formula; symmetry; theory; result
monoclinic Sr3Hf4N7; P2_1/m; r2SCAN; "ρ 9.14 g/cm^3; decomposition energy (negative if stable) 32 meV atom⁻¹; cohesive energy E_c 6.23 eV per atom; density of states at the Fermi energy 0.13 per eV per atom"
monoclinic SnGe2F8; P2_1/c; r2SCAN+rVV10; "ρ 4.54 g/cm^3; decomposition energy (negative if stable) 76 meV atom⁻¹; cohesive energy E_c 4.14 eV per atom"